[MACE-MPA-0+D3(BJ) (machine-learned potential)] ordered W0.75Mo0.25Se2 (Imm2), under biaxial strain of +1.6% in the (010) plane: total energy per atom referenced to zero strain = 7.123 meV per atom, mean in-plane stress σ∥ (positive = tensile) = 3.376 GPa
[PBEsol] GaAlO3 (R3c), uniaxial strain ε = -2% along [0001]: total energy per atom referenced to zero strain = 3.998 meV per atom, uniaxial tensile stress (negative in compression) = -6.662 GPa
[PET-OMAD-S (machine-learned potential)] ordered Ga1.5Al0.5O3 (Cm), uniaxial [010] strain of -3.6%, laterally clamped: total energy per atom referenced to zero strain = 15.48 meV per atom, uniaxial tensile stress (negative in compression) = -13.76 GPa
[PBE+D3] Li3AgCl3Br (I4mm), uniaxial strain ε = +2% along [110]: total energy per atom referenced to zero strain = 0.903 meV per atom, uniaxial tensile stress (negative in compression) = 0.734 GPa
[PBEsol+D3] aluminum arsenide, under biaxial strain of +0.75% in the (001) plane: total energy per atom referenced to zero strain = 0.830 meV per atom, mean in-plane stress σ∥ (positive = tensile) = 0.779 GPa
[PET-MAD-S 1.6 (machine-learned potential)] LiLa4CuO8 (Cmmm), uniaxial strain ε = +0.8% along [100]: total energy per atom referenced to zero strain = 0.424 meV per atom, uniaxial tensile stress (negative in compression) = 1.330 GPa
[PBEsol] Cs2SnGeBr3Cl3 (Pmmm), +3% biaxial strain in the (001) plane, other dimensions held (remark: doubtful): total energy per atom referenced to zero strain = 10.35 meV per atom
[PW91] aluminum nitride (F-43m), uniaxial strain ε = +0.8% along [111]: total energy per atom referenced to zero strain = 0.880 meV per atom, uniaxial tensile stress (negative in compression) = 3.269 GPa
[PBEsol] ordered Ta0.5Nb0.5As0.25P0.75 (Cm), under biaxial strain of -1.2% in the (010) plane: total energy per atom referenced to zero strain = 4.993 meV per atom, mean in-plane stress σ∥ (positive = tensile) = -4.067 GPa
[r²SCAN] SnGeSi2O8 (P1), -3% biaxial strain in the (001) plane: total energy per atom referenced to zero strain = 5.960 meV per atom, mean in-plane stress σ∥ (positive = tensile) = -1.673 GPa
[CHGNet 0.3.0 (machine-learned potential)] ScMg2Se3F (P-6m2), under biaxial strain of -3% in the (0001) plane: total energy per atom referenced to zero strain = 13.72 meV per atom, mean in-plane stress σ∥ (positive = tensile) = -3.951 GPa
[SevenNet-0 (machine-learned potential)] KFeSe2 (C2/c), under biaxial strain of +1.5% in the (001) plane: total energy per atom referenced to zero strain = 0.842 meV per atom, mean in-plane stress σ∥ (positive = tensile) = 0.304 GPa
[GFN1-xTB (tight binding)] ordered Sn0.25Ge0.625Si0.125 (P3m1), +1.12% [11-20]/[1-100] shear strain: total energy per atom referenced to zero strain = 0.238 meV per atom, tangential stress = 0.233 GPa
[LDA] ordered In0.5Ga0.5Se0.25Te0.75 (Fmm2), under biaxial strain of -1.5% in the (001) plane: total energy per atom referenced to zero strain = 3.361 meV per atom, mean in-plane stress σ∥ (positive = tensile) = -1.284 GPa
[MACE-MPA-0 (machine-learned potential)] ordered Hf0.25Zr0.5Ti0.25O2 (Pm), under biaxial strain of -1.5% in the (010) plane: total energy per atom referenced to zero strain = 4.654 meV per atom, mean in-plane stress σ∥ (positive = tensile) = -4.315 GPa
[rev-vdW-DF2] SnGeBi2Te5 (R3m), under biaxial strain of -1.5% in the (0001) plane: total energy per atom referenced to zero strain = 3.278 meV per atom, mean in-plane stress σ∥ (positive = tensile) = -1.043 GPa
[PET-MAD-S 1.6 (machine-learned potential)] paraelectric LiNbO3 (R-3c), +3% uniaxial strain along [1-100], other dimensions held: total energy per atom referenced to zero strain = 7.717 meV per atom, uniaxial tensile stress (negative in compression) = 7.586 GPa
[PBE] ordered Sn0.125Si0.375Ge0.5 (Amm2), under biaxial strain of -2% in the (001) plane: total energy per atom referenced to zero strain = 7.626 meV per atom, mean in-plane stress σ∥ (positive = tensile) = -2.567 GPa
[PBE] cubic LaAlO3 (Pm-3m), -0.8% biaxial strain in the (001) plane: total energy per atom referenced to zero strain = 1.843 meV per atom, mean in-plane stress σ∥ (positive = tensile) = -3.009 GPa
[MACE-MPA-0 (machine-learned potential)] HfWC2 (R-3m), uniaxial strain ε = -2% along [1-100]: total energy per atom referenced to zero strain = 6.009 meV per atom, uniaxial tensile stress (negative in compression) = -8.593 GPa
[Tersoff (force field)] 3C-silicon carbide (F-43m), under biaxial strain of +1% in the (111) plane: total energy per atom referenced to zero strain = 3.752 meV per atom, mean in-plane stress σ∥ (positive = tensile) = 5.846 GPa
[Stillinger-Weber (force field)] Cd6S3SeTe2 (P3m1), under biaxial strain of +3% in the (0001) plane: total energy per atom referenced to zero strain = 15.48 meV per atom, mean in-plane stress σ∥ (positive = tensile) = 2.881 GPa
[PBE] Ag2ZnSnTe4 (I-42m), -3% uniaxial strain along [001]: total energy per atom referenced to zero strain = 2.284 meV per atom, uniaxial tensile stress (negative in compression) = -0.698 GPa
[PET-MAD-S 1.6 (machine-learned potential)] beta-TaNO, under biaxial strain of -3% in the (001) plane: total energy per atom referenced to zero strain = 36.62 meV per atom, mean in-plane stress σ∥ (positive = tensile) = -18.88 GPa
[PBE] Zn2Sc2O5 (P6_3/mmc), biaxially strained by -2.25% in the (11-20) plane, cell otherwise fixed (remark: doubtful): total energy per atom referenced to zero strain = 13.61 meV per atom
[PET-OMAD-S (machine-learned potential)] ordered Zr0.5Ti0.5N (P-6m2), biaxially strained by +1.5% in the (0001) plane, cell otherwise fixed: total energy per atom referenced to zero strain = 8.438 meV per atom, mean in-plane stress σ∥ (positive = tensile) = 8.318 GPa
[MACE-MPA-0 (machine-learned potential)] RbCaInP2 (P-4m2), +2.4% biaxial strain in the (001) plane, other dimensions held: total energy per atom referenced to zero strain = 5.443 meV per atom, mean in-plane stress σ∥ (positive = tensile) = 0.994 GPa
[r²SCAN] 3R-copper indium oxide, under biaxial strain of +2.25% in the (11-20) plane: total energy per atom referenced to zero strain = 11.91 meV per atom, mean in-plane stress σ∥ (positive = tensile) = 6.097 GPa
[PBEsol] α-tin(II) pyrophosphate, biaxially strained by -1.5% in the (001) plane, cell otherwise fixed: total energy per atom referenced to zero strain = 2.570 meV per atom, mean in-plane stress σ∥ (positive = tensile) = -1.424 GPa
[SevenNet-l3i5 (machine-learned potential)] Ge2N2O (Cmc2_1), biaxially strained by -3.6% in the (100) plane, cell otherwise fixed: total energy per atom referenced to zero strain = 22.54 meV per atom, mean in-plane stress σ∥ (positive = tensile) = -7.254 GPa
[LDA] zinc-blende CdTe (F-43m), +0.75% biaxial strain in the (001) plane: total energy per atom referenced to zero strain = 0.510 meV per atom, mean in-plane stress σ∥ (positive = tensile) = 0.323 GPa
[LDA] Pb4SnS5 (Immm), +4.5% [100]/[001] shear strain: total energy per atom referenced to zero strain = 11.48 meV per atom, tangential stress = 3.319 GPa